LiNiF4 (C2/m, no. 12)
functional: r2SCAN+U
electrons per atom (filled shells, Ni 3d): 7.9
band centre from the valence band top (filled shells, Ni 3d): -2.84 eV
electrons per atom (filled shells, F 2p): 5.6
band centre from the valence band top (filled shells, F 2p): -2.32 eV

Ba3Cr2PuO9 (P-3m1, no. 164)
functional: r2SCAN+U
electrons per atom (filled shells, Pu 5f): 4.8
band centre from the valence band top (filled shells, Pu 5f): -2.61 eV
electrons per atom (filled shells, O 2p): 5.0
band centre from the valence band top (filled shells, O 2p): -2.85 eV

PaRuZn2 (P21/m)
functional: DFT-r2SCAN
electrons per atom (filled shells, Pa 6d): 3.6
band centre from the Fermi level (filled shells, Pa 6d): -2.95 eV
electrons per atom (filled shells, Pa 5f): 1.8
band centre from the Fermi level (filled shells, Pa 5f): -1.65 eV
electrons per atom (filled shells, Ru 4d): 7.4
band centre from the Fermi level (filled shells, Ru 4d): -2.81 eV

AgOCN (P21/m, no. 11)
functional: r2SCAN+rVV10
electrons per atom (filled shells, Ag 4d): 9.8
band centre from the valence band top (filled shells, Ag 4d): -2.47 eV
electrons per atom (filled shells, C 2p): 1.8
band centre from the valence band top (filled shells, C 2p): -6.00 eV
electrons per atom (filled shells, O 2p): 4.6
band centre from the valence band top (filled shells, O 2p): -5.25 eV